Calculations on a N–Na defect pair (N_{O}–Na_{Zn}) in ZnO (charge +2, spin 1, about C1 symmetry, nucleus: Zn with 3 O at 1.92 to 1.94 Å and 1 N at 2.10 Å, 2.1 Å from the atom with the most spin) with DD-PBE0 on HSE06 geometries (remark: the isotropic part lacks core polarization) yield an isotropic ⁶⁷Zn hyperfine coupling a of 4.76 MHz and an axial ⁶⁷Zn hyperfine coupling b (A∥ = a + 2b) of 3.60 MHz.
Calculations on a W–Zn defect pair (W_{In}–Zn_{Ga}) in InGaZnO₄ (space group P2/m) (Ga and Zn ordered in rows, charge +1, spin 1/2, on the In site with 6 O at a mean 2.19 Å, about C1 symmetry, nucleus: Zn with 4 O at 1.96 to 2.04 Å, 3.61 Å from the atom with the most spin) with PBEsol on HSE06 geometries (remark: the isotropic part lacks core polarization) yield an isotropic ⁶⁷Zn hyperfine coupling a of 3.72 MHz and an axial ⁶⁷Zn hyperfine coupling b (A∥ = a + 2b) of 0.29 MHz.
With DD-PBE0 on HSE06 geometries, we obtain for a Zn–Zn defect pair (Zn_{Al}–Zn_{Al}) in alpha-Al₂O₃ (charge +1, spin 3/2, about C1 symmetry, nucleus: Zn with 6 O at 1.92 to 2.08 Å, part of the defect, 1.99 Å from the atom with the most spin) (remark: the ground state is unsure; the isotropic part lacks core polarization) an isotropic ⁶⁷Zn hyperfine coupling a of -38.2 MHz and an axial ⁶⁷Zn hyperfine coupling b (A∥ = a + 2b) of -4.49 MHz.
With DD-PBE0 on HSE06 geometries, we obtain for a Mg–Zn defect pair (Mg_{Ga}–Zn_{Ga}) in GaP (charge -1, spin 1/2, about Cs symmetry, nucleus: Zn with 4 P at 2.34 to 2.40 Å, part of the defect, 2.36 Å from the atom with the most spin) (remark: probably depends on the cell's size; the isotropic part lacks core polarization) an isotropic ⁶⁷Zn hyperfine coupling a of -12.7 MHz and an axial ⁶⁷Zn hyperfine coupling b (A∥ = a + 2b) of 3.02 MHz.